DFT results

Ba2Nb5O9 (P4/mmm) by r2SCAN -> vF (rms) 5.75 10⁵ m/s
Al4C4Zr (P-3m1) by r2SCAN -> vF (rms) 3.21 10⁵ m/s, plasma frequency ωp along a 2.22 eV, b-axis plasma energy ħω_p 2.22 eV, plasma energy along the c direction 0.38 eV
Lu4Ni2C5 (Pmm2) by r2SCAN -> vF (rms) 4.34 10⁵ m/s, plasma frequency ωp along a 4.35 eV, b-axis plasma energy ħω_p 1.00 eV, plasma energy along the c direction 1.86 eV
tau-AlMn by r2SCAN -> vF (rms) 5.04 10⁵ m/s, plasma frequency ωp along a 3.30 eV, b-axis plasma energy ħω_p 3.30 eV, plasma energy along the c direction 5.44 eV
Hf4NiP (P4/mcc) by r2SCAN -> vF (rms) 2.87 10⁵ m/s
LiSrTl4 (Cmcm) by r2SCAN -> vF (rms) 7.28 10⁵ m/s, plasma frequency ωp along a 5.31 eV, b-axis plasma energy ħω_p 4.32 eV, plasma energy along the c direction 3.80 eV
GeTi (Pnma) by r2SCAN -> vF (rms) 3.53 10⁵ m/s, plasma frequency ωp along a 1.98 eV, b-axis plasma energy ħω_p 2.01 eV, plasma energy along the c direction 2.06 eV